DFT results

PBE predicts that BiScO<sub>3</sub> in R3c has a density of 7.103 g/cm³, a mean distance to the nearest neighbour of 2.120 Å, a lattice constant a of 5.783 Å, a lattice constant c of 14.62 Å and a mean distance from the Sc site to its 6 nearest neighbours of 2.146 Å.